Computed values

r2SCAN meta-GGA run on Sn3Pb4S4Se3 (Cm), neutral missing Se atom (site 2 of 3), 42-atom cell, from the pure elements finished: defect formation enthalpy ΔHf = 2.06 eV
HSE06 hybrid DFT run on AlIn2P3 (Pm), neutral P self-interstitial, 24-atom cell, from the pure elements (remark: doubtful: it includes the strain energy of another functional's geometry) finished: defect formation enthalpy ΔHf = 3.14 eV
r2SCAN-L run on Ca3Sc3ZnS8 (R-3m), neutral S interstitial, 60-atom cell, from the pure elements (remark: doubtful: it includes the strain energy of another functional's geometry) finished: defect formation enthalpy ΔHf = 1.14 eV
r2SCAN+D3(BJ)-ATM+SOC run on Al3AgLa3Ge2 (P31m), neutral missing Ge atom, 27-atom cell, from the pure elements (remark: doubtful: it includes the strain energy of another functional's geometry) finished: defect formation enthalpy ΔHf = 2.02 eV
r2SCAN+D3(BJ) run on MoSSe (Pmma), neutral S-on-Se antisite, 24-atom cell, from the pure elements finished: defect formation enthalpy ΔHf = -0.44 eV
DFT (PBEsol) run on Ba3CaRu2O9 (P63/mmc), neutral Ru interstitial, 30-atom cell, from the pure elements (remark: not the ground state) finished: defect formation enthalpy ΔHf = 3.41 eV
DFT-LDA run on Ni2Nb (I4/mmm), neutral missing Ni atom, 27-atom cell, Ni-rich (remark: doubtful: it includes the strain energy of another functional's geometry) finished: defect formation enthalpy ΔHf = 2.29 eV
r2SCAN meta-GGA run on Zn3Ni2PtZr3 (P31m), neutral Ni-on-Zr antisite defect, 27-atom cell, from the pure elements finished: defect formation enthalpy ΔHf = 2.36 eV
PET-OMat-S (machine-learned potential) run on Pt3SrP (C2/m), neutral Ar in an interstitial position, 30-atom cell, from the pure elements finished: defect formation enthalpy ΔHf = 4.47 eV
HSE06 hybrid DFT run on ZnMnLa2N (P4/mmm), neutral missing N atom, 30-atom cell, from the pure elements (remark: doubtful: it includes the strain energy of another functional's geometry) finished: defect formation enthalpy ΔHf = 3.06 eV
PET-OMAD-S (machine-learned potential) run on Pd3TiSr2As4 (P-4m2), neutral Pd-on-Ti antisite defect, 40-atom cell, from the pure elements finished: defect formation enthalpy ΔHf = 0.55 eV
SevenNet-l3i5 (machine-learned potential) run on Ga12AgY3 (P4/mmm), neutral missing Ga atom (site 1 of 5), 32-atom cell, from the pure elements finished: defect formation enthalpy ΔHf = 0.63 eV
DFT (PBEsol) run on YAgSnTe3 (P21/m), neutral Te vacancy (next to 2 Sn and 3 Y), 24-atom cell, from the pure elements finished: defect formation enthalpy ΔHf = 2.84 eV
DFT (PBEsol) run on Pb4SnS4Se (Cm), neutral F interstitial, 30-atom cell, from the pure elements finished: defect formation enthalpy ΔHf = -2.07 eV
r2SCAN meta-GGA run on Ga3Mg6Ba2 (P31m), neutral missing Ga atom, 33-atom cell, from the pure elements (remark: doubtful: it includes the strain energy of another functional's geometry) finished: defect formation enthalpy ΔHf = 0.86 eV
AM05 run on LiInPb2O6 (R3), neutral Pb vacancy (site 2 of 2), 30-atom cell, from the pure elements (remark: doubtful: it includes the strain energy of another functional's geometry) finished: defect formation enthalpy ΔHf = 8.42 eV
OFR2 run on Ta2Si (Pnma), neutral missing Ta atom (9-fold site), 24-atom cell, Si-rich (remark: doubtful: it includes the strain energy of another functional's geometry) finished: defect formation enthalpy ΔHf = 2.67 eV
DFT-LDA run on Ga2Mg4N (I4_1/amd), neutral missing Mg atom (9-fold site), 28-atom cell, from the pure elements (remark: doubtful: it includes the strain energy of another functional's geometry) finished: defect formation enthalpy ΔHf = 1.29 eV
SevenNet-l3i5 (machine-learned potential) run on Ga2Au2Y (I4/mmm), neutral Y-on-Ga antisite defect, 25-atom cell, from the pure elements finished: defect formation enthalpy ΔHf = -0.10 eV
r2SCAN meta-GGA run on Al3GaP3Sb (P3m1), neutral missing Al atom (next to 4 P), 32-atom cell, from the pure elements finished: defect formation enthalpy ΔHf = 4.27 eV
HSE06 hybrid DFT run on Ni6In2C (Fm-3m), neutral In vacancy, 36-atom cell, from the pure elements (remark: doubtful: it includes the strain energy of another functional's geometry) finished: defect formation enthalpy ΔHf = 2.42 eV
HSE06 hybrid DFT run on Ir2B3 (P6_3/mmc), neutral O in an interstitial position, 70-atom cell, Ir-rich (remark: doubtful: it includes the strain energy of another functional's geometry) finished: defect formation enthalpy ΔHf = -0.79 eV
PET-OMat-S (machine-learned potential) run on NiCs2P2S6 (P2_1/c), neutral missing P atom, 44-atom cell, from the pure elements finished: defect formation enthalpy ΔHf = 2.00 eV
MACE-MPA-0 (machine-learned potential) run on ZnMgS2 (P-4m2), neutral missing S atom, under +1.5% of biaxial strain in the (001) plane, 32-atom cell, from the pure elements finished: defect formation enthalpy ΔHf = 4.06 eV
r2SCAN meta-GGA run on NiV2F12 (P-1), neutral V vacancy, 45-atom cell, from the pure elements (remark: doubtful: it includes the strain energy of another functional's geometry) finished: defect formation enthalpy ΔHf = 19.19 eV
r2SCAN+D3(BJ) run on ZnP2O4H4 (Pmma), neutral missing Zn atom, 44-atom cell, from the pure elements finished: defect formation enthalpy ΔHf = 7.30 eV
r2SCAN+D3(BJ) run on V2Pt3Se5Te5 (P1), neutral Pt interstitial, 30-atom cell, from the pure elements finished: defect formation enthalpy ΔHf = 0.42 eV
r2SCAN meta-GGA run on LaMn12 (I4/mmm), neutral Mn vacancy (10-fold site), 26-atom cell, Mn-rich (remark: doubtful: it includes the strain energy of another functional's geometry) finished: defect formation enthalpy ΔHf = -0.17 eV
r2SCAN meta-GGA run on Sc2LaMg9 (C2/m), neutral missing Sc atom, 36-atom cell, from the pure elements finished: defect formation enthalpy ΔHf = 1.83 eV
SCAN+rVV10 run on Al8Cu4Yb (Immm), neutral Cu-on-Al antisite defect (10-fold site), 26-atom cell, from the pure elements (remark: doubtful: it includes the strain energy of another functional's geometry) finished: defect formation enthalpy ΔHf = -0.39 eV
PET-OMat-S (machine-learned potential) run on Cd3Mg3S4Te2 (Cm), neutral missing S atom (site 3 of 4), 36-atom cell, from the pure elements finished: defect formation enthalpy ΔHf = 2.64 eV
r2SCAN+D3(BJ) run on Ir9HfSc2 (P4/mmm), neutral missing Sc atom, 24-atom cell, from the pure elements finished: defect formation enthalpy ΔHf = 5.28 eV